Calculated properties

| Crystal | Symmetry | Case | Method | Remark | CBM depth below vacuum [eV] | observed |
|---|---|---|---|---|---|---|
| Cd₅SSeTe₃(010) surface | No. 8 | 6.7 Å film | DFT (PBEsol) | - | 3.91 | - |
| CdInAsS(112̄0) surface | No. 160 | 8.5 Å film | EV93 | - | 3.52 | - |
| MgPbS₂(100) surface | No. 12 | 5.6 Å film | hybrid DFT (HSE06) | - | 2.62 | - |
| gamma-MnO₂(001) surface | No. 12 | 15.0 Å film | DFT (PBEsol) | not the ground state | 6.66 | MnO2 (β, P42/mnm): electron affinity 5.29 eV (pyrolytic, high vacuum after heat treatment) |
| Cs₂NiBr₅(100) surface | No. 107 | 7.5 Å film | DFT (r2SCAN) | - | 5.57 | - |
| YbBr2 | Pnnm | (010) surface, 10.1 Å film | DFT (r2SCAN) | 4f levels left out | 2.57 | - |
| ilmenite-type ZnGeO₃(101̄1) surface | No. 148 | 16.5 Å film | DFT (LDA) | - | 5.26 | - |
| Cs2TiF6 | Fm-3m | (110) surface, 6.4 Å film | optB88-vdW | - | 3.15 | - |
| KCuCl₂ | - | film, in (112̄0) orientation,, about 10 Å thick (on the ordered crystal's own axes), with Rb for the outermost K | hybrid DFT (HSE06) | - | 1.60 | - |
| AuHS | No. 39 | isolated sheet, 1 layer | DFT (LDA) | - | 2.94 | - |
| MgPb₃S₂Se₂(112̄0) surface | No. 160 | 4.1 Å film | HISS+SOC | - | 3.08 | - |
| InAlAsSb(110) surface | No. 31 | 3.7 Å film | N12-SX | - | 3.15 | - |
| Cd2Hg3STe4 | Cm | (010) surface, 9.0 Å film | hybrid DFT (HSE06) | - | 3.99 | - |
| CaSe₂O₅(001) surface | No. 15 | 8.0 Å film | HISS | - | 1.90 | - |
| MnHfF₆(101̄0) surface | No. 148 | 8.3 Å film | DFT (PBEsol) | - | 4.13 | - |
| CaOBr | - | Cl substitutional on Br (Cl(Br)) in a sheet, 1 in 8 | HISS | doubtful | 3.05 | - |